With ωB97M-V//ωB97X-D3(BJ), we obtain for the gas-phase dissociation VO2Cl⁻ → VO2 + Cl⁻ (remark: not checked against measurements; unsure, as CCSD(T) disagrees) a dissociation energy D_0 of 3.72 eV.